Simulation summary

Formula	Space group	Functional	Result
hexagonal MnOs intermetallic	#187	r2SCAN	stabilisation energy of non-collinear magnetic order with respect to the lowest-energy collinear order 0.0 meV per magnetic atom; non-collinear energy gain ΔE at fixed cell and atomic positions 0.0 meV per magnetic atom; energy lowering from the most stable planar or collinear to a non-coplanar spin structure 0.0 meV per magnetic atom; stabilisation energy of the lowest-energy order found (collinear or non-collinear) with respect to the candidate's own magnetic order 0.0 meV per magnetic atom; m_net per magnetic atom (spins free to rotate) 0.00 μB; magnetization allowing for noncollinear spins 0.00 T
hexagonal FeInO3	-	r²SCAN+U	stabilisation energy of non-collinear magnetic order with respect to the lowest-energy collinear order 12.1 meV per magnetic atom; non-collinear energy gain ΔE at fixed cell and atomic positions 16.2 meV per magnetic atom; energy lowering from the most stable planar or collinear to a non-coplanar spin structure 0.0 meV per magnetic atom; stabilisation energy of the lowest-energy order found (collinear or non-collinear) with respect to the candidate's own magnetic order 12.1 meV per magnetic atom; angle between the closest noncollinear magnetic moments 120 deg; m_net per magnetic atom (spins free to rotate) 0.00 μB
hexagonal TiAuAl intermetallic	#194	r2SCAN	stabilisation energy of non-collinear magnetic order with respect to the lowest-energy collinear order 0.0 meV per magnetic atom; non-collinear energy gain ΔE at fixed cell and atomic positions 0.0 meV per magnetic atom; energy lowering from the most stable planar or collinear to a non-coplanar spin structure 0.0 meV per magnetic atom; stabilisation energy of the lowest-energy order found (collinear or non-collinear) with respect to the candidate's own magnetic order 0.0 meV per magnetic atom; m_net per magnetic atom (spins free to rotate) 0.00 μB; magnetization allowing for noncollinear spins 0.00 T
hexagonal Zr2Fe3Al intermetallic	#194	r2SCAN	stabilisation energy of non-collinear magnetic order with respect to the lowest-energy collinear order 0.0 meV per magnetic atom; non-collinear energy gain ΔE at fixed cell and atomic positions 0.0 meV per magnetic atom; energy lowering from the most stable planar or collinear to a non-coplanar spin structure 0.0 meV per magnetic atom; stabilisation energy of the lowest-energy order found (collinear or non-collinear) with respect to the candidate's own magnetic order 0.0 meV per magnetic atom; m_net per magnetic atom (spins free to rotate) 0.00 μB; magnetization allowing for noncollinear spins 0.00 T